Simulation summary

rev-vdW-DF2 predicts that La₄Se₃Sn (#139) has a mean atomic volume of 30.3 Å3/atom.

r2SCAN meta-GGA predicts that Ga₂MgN₄Sn (#121) has a mean atomic volume of 12.6 Å3/atom.